- HfTiGe (space group I4/mmm): DFT-LDA (remark: doubtful: it includes the strain energy of another functional's geometry) ΔHf -0.74 eV per atom
- BaLaI5 (space group #15): PET-OMat-S (machine-learned potential) ΔHf -1.76 eV per atom
- AgLiTe (space group #62): DFT (r2SCAN) ΔHf -0.57 eV per atom
- bixbyite Ga2O3: WC (remark: doubtful: it includes the strain energy of another functional's geometry) ΔHf -1.88 eV per atom; vs measured: Ga2O3 (C2/m): formation enthalpy -1080 kJ/mol, or -2.24 eV/atom (298 K)
- HfSnPtS6 (space group #156): DFT (PBEsol) (remark: doubtful: it includes the strain energy of another functional's geometry) ΔHf -0.84 eV per atom
- SnGeSi8C2 (space group #8): r2SCAN-L (remark: doubtful: it includes the strain energy of another functional's geometry) ΔHf 0.39 eV per atom
- MnCuAl (space group #129): SevenNet-0 (machine-learned potential) ΔHf -0.23 eV per atom
- Co2Ni2GaHg3 (space group #69): DFT (PBEsol) ΔHf 0.17 eV per atom
- InSnIBr2 (space group #12): DFT (r2SCAN) ΔHf -0.82 eV per atom
- Au3Hg2 (space group #139): DFT (PBEsol) ΔHf 0.05 eV per atom
- Ni2AuAg3 (space group P4/mmm): hybrid DFT (HSE06) (remark: doubtful) ΔHf 0.07 eV per atom
- ordered SrBr0.75Cl1.25 (space group #6): DFT (PBEsol) ΔHf -2.45 eV per atom
- MoIr (space group #123): MS-B86bl ΔHf -0.32 eV per atom
- TaPt (space group #63): DFT (PBEsol) ΔHf -0.57 eV per atom
- CaC4Se4 (space group #141): SevenNet-0+D3(BJ) (machine-learned potential) ΔHf 0.22 eV per atom
- Ti2Mo2Rh (space group #139): DFT-LDA (remark: doubtful: it includes the strain energy of another functional's geometry) ΔHf -0.47 eV per atom
- WTaGeSi3 (space group #38): r2SCAN+SOC ΔHf -0.23 eV per atom
- AuAlSe2 (space group #166): DFT-LDA (remark: doubtful: it includes the strain energy of another functional's geometry) ΔHf -0.42 eV per atom
- Sr2LaFe2RuO9 (space group #164): DFT (r2SCAN) ΔHf -2.37 eV per atom
- Ag5Sn (space group R32): vdW-DF3-opt2 ΔHf -0.02 eV per atom
- L11 PtCu (space group R-3m): PET-OMAD-S (machine-learned potential) ΔHf -0.16 eV per atom
- BaHfN2 (space group #129): DFT (r2SCAN) ΔHf -1.65 eV per atom
- Li2RaPbSe4 (space group #121): hybrid DFT (HSE06) ΔHf -1.17 eV per atom
- ordered Mg0.5Zn0.5S (space group #141): GAM (remark: doubtful: it includes the strain energy of another functional's geometry) ΔHf -0.60 eV per atom